First-principles data

According to r2SCAN+rVV10, CuVMoO₆ in Cm, No. 8 has a volume per atom of 11 Å^3/atom.